First-principles data

1. ScGaN<sub>2</sub> [C2/m, monoclinic]: PBEsol mean high-frequency relative permittivity 8.983, n<sub>∞</sub> (orientational average) 2.997
2. Al<sub>2</sub>Ga<sub>4</sub>P<sub>3</sub>As<sub>3</sub> [P1, triclinic]: PBEsol mean high-frequency relative permittivity 10.81, n<sub>∞</sub> (orientational average) 3.288
3. MgCdZn<sub>2</sub>O<sub>4</sub> [Pm, monoclinic]: PBE (remark: doubtful) mean high-frequency relative permittivity 5.247
4. Al2PAs [R3m]: AM05 mean high-frequency relative permittivity 8.780, n<sub>∞</sub> (orientational average) 2.963, birefringence (n<sub>e</sub> − n<sub>o</sub>) 0.000